Calculated properties

When a C atom (in C2H5; bonded to 2 H and C, and to Si of the surface) of reacted AlEt3 (split into C4H10AlCl (with Cl from the slab, with no bond to the surface) and C2H5 (on Si)) on Si0.5Ge0.5(100)-(2×1), with one Cl on each dimer atom (coverage 0.82 per nm²) is calculated with r2SCAN ΔSCF on r2SCAN+rVV10 geometries (remark: not checked against measurements; one random arrangement of the alloy; other products may be lower), the C 1s core-level shift vs. C bonded to 2 H, C and Al in gas-phase Al(C2H5)3 is -0.07 eV, the C 1s initial-state shift vs. C bonded to 2 H, C and Al in gas-phase AlEt3 is 1.83 eV and the carbon 1s core-level shift, final-state component, relative to C bonded to 2 H, C and Al in gaseous triethylaluminum (TEAl) is -1.90 eV. We ran HSE06 (partly with r2SCAN force constants) + T-matrix and Boltzmann transport on a Hf_Ga center in cubic gallium arsenide (uncharged, spin moment 1 μB per defect, 1e20 defects per cm³) (remark: the same calculation in r2SCAN missed its lab check; leaves out scattering by the defect's spin or reorientation; from a small supercell, whose images affect the defect strongly; the force constants are rough) and found that its κL at 200 K is 30.3 W/(m·K), its κL at 400 K is 18.0 W/(m·K) and its κL at 600 K is 12.9 W/(m·K). We ran r2SCAN on HSE06 geometries on a nearest-neighbor Vac_O–N_O pair in zircon (ZrSiO4) (charge +2, spin 1/2, about Cs symmetry, nucleus: Zr with 6 O at 2.05 to 2.33 Å and 1 N at 2.23 Å, 2.23 Å from the atom with the most spin) (remark: the isotropic part is numerically unsure by about 3 MHz; the isotropic part lacks core polarization; in a test radical the isotropic part was over 25% off the all-electron value) and found that its isotropic hyperfine parameter a for zirconium-91 is 15.6 MHz. When an N atom (bonded to 3 Si at 1.79 to 1.82 Å and 1 Se at 2.33 Å; bonded to the added Se; 3.4 Å into the amorphous Si3N4 from the interface) at an N dangling bond (backed by two Si) with Se in place of the N (charge +1; spin moment 1 μB; 5.5 Å into the amorphous Si3N4 from the interface) in a stack of SiO2 with an underlying Si3N4 layer is calculated with HSE (remark: one small model of the interface), the ground-state N partial charge from intrinsic atomic orbitals is -1.00 e. We ran harmonic transition-state theory on rev-vdW-DF2 on the dissociation of adsorbed CH3CHCH2 into adsorbed CH2CHCH2 and H on CO-precovered Ir(211) (7.3 CO per nm²) (in-plane cell area 1.09 nm²) (remark: this method missed its lab check on clean surfaces' barriers; the layer rearranges into a higher form than its reference, and a lower one may exist; the layer has a lower arrangement that the search missed; the barrier may be too high, as the path starts above the reactants' lowest state) and found that its log10(kf/s⁻¹) at 200 °C is 9.0, its log10(kf/s⁻¹) at 300 °C is 9.6 and its log10(kf/s⁻¹) at 400 °C is 10.0. When an adsorbed V monomer on Si(100)-(2×1) with one Cl at each end of every surface dimer is calculated with GGA-PBEsol (remark: the same calculation in r2SCAN+rVV10 missed its lab check on barriers; the adatom is metastable, as it's lower once it enters or rearranges the surface; it may sink or react before it hops), the hopping barrier along the easiest diffusion direction is 0.879 eV. When the reaction TiCpCl3* + SiI3* → TiCpCl2* + SiClI3* on Si-terminated C49-TiSi2(021) (axes a < c < b) is calculated with optB88-vdW//rev-vdW-DF2 (remark: the same calculation in rev-vdW-DF2 missed its lab check; an adsorbed state has a lower form, perhaps behind a barrier; the surface itself rearranges; an adsorbate has partly split; only an estimate, as no saddle converged; further bonds break past the saddle), the activation energy relative to the separately adsorbed reactants is 0.53 eV. We ran harmonic transition-state theory on r2SCAN+rVV10//rev-vdW-DF2 on the reaction Hf(N(CH3)2)2Cp(NH)* → Hf(HN(CH3)2)(N(CH3)2)CpN* on Hf/N-terminated HfN(100) (remark: the same calculation in rev-vdW-DF2 missed its lab check on barriers; the barrier may be far too high, as the path may not begin at the reactant's lowest pose; further bonds break past the saddle) and found that its log10(kf/s⁻¹) at 200 °C is -11.8, its log10(kf/s⁻¹) at 300 °C is -7.3, its log10(kf/s⁻¹) at 400 °C is -4.1 and its decadic logarithm of the backward rate coefficient in s⁻¹ at 300 °C is -1.7. We ran r2SCAN ΔSCF on r2SCAN+rVV10 geometries on a C atom (in C8H21N2Si; bonded to N and 3 C; one of 2 alike) of reacted SiH2(NHtBu)2 (split into C8H21N2Si (on O) and H (on Mo)) on Mo(110) surface with a 1/2 ML (2×1) oxygen overlayer in threefold sites (coverage 0.55 × 10¹⁴ cm⁻²) (remark: not checked against measurements; other products may be lower) and found that its core-level C 1s binding-energy shift (relative to C bonded to N and 3 C in gaseous SiH2(NHtBu)2, after adding the adsorbate-free surface's work function) is 0.02 eV, its initial-state part of the C 1s shift (relative to C bonded to N and 3 C in gaseous SiH2(NHtBu)2, after adding the adsorbate-free surface's work function) is 1.27 eV and its final-state (screening) part of the C 1s shift (relative to C bonded to N and 3 C in gaseous SiH2(NHtBu)2, after adding the adsorbate-free surface's work function) is -1.25 eV. When nitrogen-doped polar orthorhombic Hf0.5Zr0.5O2 (space group Pca2_1), N on 3.12% of anion sites, compensating V_O on 1.56% of O sites ((001) film, equibiaxial strain -2%, one SQS realization, cell contents Hf16Zr16O61N2) is calculated with HSE06 on r2SCAN+rVV10 geometries (remark: not checked against measurements), the calculated bandgap (counting any defect levels) is 4.8 eV. When randomly placed I atoms on Ta sites in Ta [Im-3m] (6.0 per 100 lattice sites, atoms at rest, averaged over directions) is calculated with LDA + Kubo-Greenwood on PBEsol geometries, the ρ0 is 41.7 μΩ-cm and the ρ_res/c (c = defect concentration) is 7.0 μΩ cm per % of sites. We ran RPBE at r2SCAN's lattice on Si on Ga's site next to Te on P's site in zinc-blende GaP [F-43m] (charge 0, C3v symmetry, local vibrational mode: the 2nd highest of 3, mostly of atoms other than the defect's Si, 2-fold degenerate, in a phonon gap) (remark: its lab check passed, but had no case like this) and found that its harmonic vibrational frequency (64-site supercell, single k-point) is 314 cm-1. When an Y_Mg center in MgZnSe2 [#115] (chemically ordered alloy) is calculated with HSE, the shortest Y–Se bond length, q = +1 is 2.70 Å and the Y off-site displacement, q = +1 is 0.02 Å. We ran r²SCAN on an O atom (bonded to 3 Ga and 1 Zn; 2.84 Å from the defect) at interstitial H (charge +1; as a hydroxyl; nearest metals Zn at 2.5 Å, Ga at 2.6 Å, In at 2.6 Å, Ga at 2.8 Å and Ga at 2.8 Å) in amorphous In-Ga-Zn oxide (In:Ga:Zn = 1:4:1) (remark: such values missed their lab check; a learned potential made the glass; includes a lasting rearrangement of the glass) and found that its C_Q(¹⁷O) is 2.02 MHz and its EFG asymmetry parameter η is 0.76. We ran HSE06 on r2SCAN+rVV10 geometries on a free-standing (11-20) film of 9 cation layers cut from hexagonal (P-3m1) La2O3 (hkl relative to a 3.9 Å × 3.9 Å × 6.1 Å cell, unpassivated) (remark: this method missed its lab check; the k-mesh can miss a band edge) and found that its ionisation potential from the bulk valence band maximum averaged over the two faces is 4.94 eV. When a single Si atom interacting with a perfect free-standing monolayer of 1H-WSe2 is calculated with r2SCAN+rVV10 (remark: barely checked against measurements; a lower state that displaces an atom of the sheet isn't counted), the binding energy at the most stable site (relative to the free atom, positive if bound) is 1.21 eV. When CH3 adsorbed on Al-terminated γ-TiAl(110) precovered with 17.5 F per nm² (in-plane cell area 1.37 nm²) is calculated with rev-vdW-DF2 (remark: this method missed its lab check on clean surfaces; the surface itself rearranges; the layer rearranges into a lower form than its reference; the layer has a lower arrangement that the search missed; the search may have missed a lower arrangement of the layer; may include a further rebuilding of the surface), the Ead (negative = bound) is -2.53 eV and the ΔΔE_ads vs. clean surface (positive = weaker binding) is -0.66 eV. When C on Ge's site next to N on Ge's site in diamond-cubic Ge [Fd-3m] (at the measured lattice, charge -3, C1 symmetry, local vibrational mode: the 4th highest of 5) is calculated with r²SCAN, the kinetic energy distribution (KED) fraction for the C atom in the defect is 0.81, the kinetic energy distribution (KED) fraction for the N atom in the defect is 0.14, the kinetic energy fraction of the mode localized on a Ge neighbor at 2.13 Å from the defect C is 0.02 and the displacement angle θ relative to ⟨111⟩ (defect C) is 11 °. When Si3Ge (P-4m2) with Zn on 6.25% of the Ge sites (7.5×10²⁰ cm⁻³) (ordered alloy, periodic array of neutral dopants, at the undoped r2SCAN lattice, no spin-orbit coupling) is calculated with LAK on r2SCAN geometries (remark: not checked against measurements), the shift of the valence band maximum on doping, referenced to the host atomic cores is 0.277 eV, the VBM spectral weight is 83 %, the percentage contribution of zinc to the valence band maximum (VBM) is 8.0 %, the host-core-aligned shift of the conduction band minimum (CBM) with doping is 0.102 eV, the unfolded spectral weight of the conduction band minimum is 96 % and the CBM weight on Zn is 1.6 %. We ran HISS on a Ge_Al center in corundum (aluminum oxide) (total magnetic moment 0 μB for q = -1 and 1 μB for q = -2) (remark: one charge is never the lowest (negative U); from an extrapolated curve; such barriers missed their lab check, and real ones can be far lower) and found that its Marcus barrier height for electron trapping at the defect with charge -1 is 0.11 eV. When interstitial H in amorphous In-Sn-Zn oxide (In:Sn:Zn = 1:1:1) is calculated with HSE06 (relaxed in HSE06) (remark: a learned potential made the glass; not checked against measurements; the RPA puts such levels lower in energy), the site-to-site standard deviation of the charge transition level ε(+1/-1) with the -1 state restricted to the hydride is 0.25 eV. We ran r2SCAN+rVV10 on a free-standing (001) film of 6 cation layers cut from α-PbO2-type (Pbcn) TiO2 (indexed on a 4.5 × 5.5 × 4.9 Å cell, 2×1 cell, with 3 H2O taken up on each face per 50 Å² cell) (remark: not checked against measurements) and found that its interlayer spacing between cation layers 1 and 2 (numbered from the surface, averaged over both faces) is 2.424 Å, its interlayer spacing between cation layers 2 and 3 (numbered from the surface, averaged over both faces) is 2.470 Å and its interlayer spacing between cation layers 3 and 4 (numbered from the surface, averaged over both faces) is 2.424 Å. When P trapped at a vacancy of Ti in TiN [Fm-3m] (P next to 3 N) is calculated with r²SCAN, the shortest phosphorus-nitrogen distance is 1.76 Å and the P offset from the closest perfect-lattice Ti position (a vacancy) is 0.35 Å. When an O atom (bonded to 3 In and 1 Zn; 2.95 Å from the defect) at an O vacancy with one H 2.0 Å away (charge -1; as H on metal; the missing O was bonded to 3 In and 1 Zn; the metals nearest to the vacant site are Zn at 1.5 Å, In at 2.0 Å, In at 2.3 Å, In at 2.8 Å and In at 3.0 Å) in amorphous oxide of In and Zn in the atomic ratio 1:1 is calculated with r²SCAN (remark: such values missed their lab check; a learned potential made the glass; it may ionize in a larger cell; metals trap two of the electrons, and in HSE06 such forms are almost never as stable as charge +1), the C_Q(¹⁷O) is -1.03 MHz and the EFG asymmetry parameter η is 0.17.